Calculated properties

gaseous Ni(O2CH)⁻, triplet, anion of: (formato)nickel | ωB97X-D3(BJ) (remark: a ground state's spin is unsure) | Ni-O distance (center to ligand) 2.281 Å | O-Ni-O angle 58 degrees